Relaxed structures from a DFT study of an adatom of Cr on free-standing monolayer phosphorene

They can include metastable forms and reference structures, such as a clean host or a free molecule. Learned potentials proposed many of the starting structures, and made any amorphous part.

A slab (CrP144, charge -1, net moment 5 μB), relaxed in rev-vdW-DF2:
145
Lattice="19.8523 0 0 0 27.2467 0 0 0 18" pbc="T T F"
P 0 22.269 7.244
P 1.638 25.371 7.209
P 18.213 25.371 7.211
P -0.001 26.862 7.174
P 4.95 2.647 7.35
P 1.648 2.655 7.334
P 18.204 2.655 7.337
P 1.668 20.804 7.341
P 18.183 20.804 7.344
P 4.948 25.363 7.321
P 8.271 25.359 7.345
P 11.582 25.359 7.347
P 14.905 25.363 7.326
P 6.612 26.85 7.33
P 13.241 26.85 7.334
P 3.292 26.86 7.291
P 9.927 26.853 7.343
P 16.559 26.86 7.295
P 8.269 2.65 7.354
P 11.584 2.65 7.357
P 14.902 2.647 7.354
P -0.001 4.148 7.36
P 3.302 4.145 7.351
P 6.608 4.136 7.362
P 9.927 4.142 7.361
P 13.245 4.136 7.366
P 16.549 4.145 7.355
P 1.649 7.194 7.358
P 4.958 7.194 7.364
P 8.269 7.19 7.37
P 11.585 7.19 7.372
P 14.895 7.193 7.368
P 18.202 7.194 7.36
P 0 8.689 7.368
P 3.303 8.685 7.368
P 6.614 8.684 7.37
P 9.927 8.68 7.372
P 13.239 8.684 7.373
P 16.549 8.685 7.371
P 1.651 11.742 7.368
P 4.959 11.743 7.371
P 8.271 11.743 7.374
P 11.582 11.743 7.376
P 14.894 11.743 7.375
P 18.201 11.742 7.37
P 0 13.236 7.369
P 3.304 13.235 7.37
P 6.615 13.235 7.374
P 9.927 13.235 7.377
P 13.238 13.235 7.378
P 16.548 13.235 7.373
P 1.652 16.288 7.372
P 4.96 16.291 7.378
P 8.271 16.297 7.38
P 11.583 16.297 7.382
P 14.892 16.29 7.382
P 18.2 16.288 7.374
P 0 17.781 7.357
P 3.305 17.781 7.367
P 6.612 17.787 7.38
P 9.927 17.789 7.385
P 13.241 17.787 7.383
P 16.547 17.781 7.37
P 4.951 20.848 7.376
P 8.267 20.838 7.381
P 11.586 20.838 7.383
P 14.901 20.848 7.38
P 3.288 22.333 7.369
P 6.612 22.332 7.373
P 9.927 22.327 7.374
P 13.241 22.332 7.377
P 16.564 22.334 7.373
P 0.001 0.418 9.386
P 0.001 23.038 9.419
P 1.593 24.581 9.393
P 18.26 24.581 9.395
P 3.286 0.342 9.454
P 16.567 0.342 9.458
P 6.609 0.368 9.463
P 9.926 0.376 9.473
P 13.243 0.368 9.466
P 4.939 1.842 9.476
P 14.913 1.842 9.48
P 1.668 1.874 9.486
P 8.264 1.863 9.477
P 11.588 1.863 9.479
P 18.185 1.874 9.488
P 0.001 4.919 9.508
P 3.301 4.914 9.492
P 6.609 4.913 9.491
P 9.926 4.913 9.489
P 13.243 4.913 9.495
P 16.552 4.915 9.496
P 1.652 6.41 9.496
P 4.955 6.406 9.493
P 8.267 6.404 9.494
P 11.584 6.404 9.496
P 14.897 6.406 9.497
P 18.201 6.41 9.498
P 0.001 9.466 9.507
P 3.305 9.465 9.502
P 6.613 9.465 9.497
P 9.926 9.464 9.497
P 13.239 9.465 9.501
P 16.548 9.465 9.506
P 1.653 10.959 9.504
P 4.958 10.958 9.499
P 8.27 10.956 9.498
P 11.582 10.956 9.5
P 14.894 10.958 9.503
P 18.201 10.959 9.506
P 0.001 14.015 9.506
P 3.304 14.016 9.503
P 6.614 14.015 9.502
P 9.926 14.018 9.503
P 13.238 14.015 9.506
P 16.549 14.016 9.506
P 1.652 15.509 9.51
P 4.959 15.508 9.507
P 8.269 15.509 9.504
P 11.583 15.509 9.506
P 14.894 15.507 9.51
P 18.202 15.509 9.512
P 0.001 18.561 9.499
P 3.299 18.568 9.5
P 6.608 18.571 9.506
P 9.926 18.571 9.511
P 13.244 18.571 9.51
P 16.554 18.568 9.503
P 1.645 20.059 9.501
P 4.951 20.063 9.504
P 8.266 20.062 9.508
P 11.585 20.062 9.51
P 14.901 20.063 9.508
P 18.208 20.059 9.503
P 3.296 23.129 9.511
P 6.601 23.127 9.495
P 9.926 23.114 9.495
P 13.251 23.127 9.499
P 16.557 23.129 9.515
P 4.948 24.627 9.469
P 8.268 24.608 9.482
P 11.584 24.608 9.484
P 14.904 24.627 9.474
Cr 0.001 25.764 10.826
